Computed values

According to HSE06, Pt in an interstitial position in ordered In<sub>0.75</sub>Al<sub>0.25</sub>As [P-43m] (ordered phase of the alloy) has a Pt–As nearest-neighbour bond length for charge +1 of 2.40 Å and a Pt–Al nearest-neighbour bond length for charge 0 of 2.50 Å.